Calculated properties

At the r2SCAN on HSE06 geometries level, a Mn_Ge center in Ge (at the measured lattice, charge -1, spin 2, about Cs symmetry, nucleus: Ge with 3 Ge at 2.42 to 2.46 Å and 1 Mn at 2.46 Å, 2.46 Å from the atom with the most spin, mean of 2 alike) (remark: the isotropic part lacks core polarization) shows an isotropic component of the germanium-73 hyperfine tensor of 5.16 MHz and an anisotropic ⁷³Ge hyperfine coupling constant b (A∥ = a + 2b) of 0.65 MHz. According to r2SCAN on HSE06 geometries, N on O's site next to N on O's site in rutile GeO2 (P42/mnm) (charge 0, spin 1, about C2h symmetry, nucleus: Ge with 5 O at 1.88 to 1.89 Å and 1 N at 1.94 Å, 1.94 Å from the atom with the most spin, mean of 2 alike) (remark: the isotropic part lacks core polarization) has an isotropic component of the germanium-73 hyperfine tensor of 7.23 MHz and an anisotropic ⁷³Ge hyperfine coupling constant b (A∥ = a + 2b) of 0.25 MHz.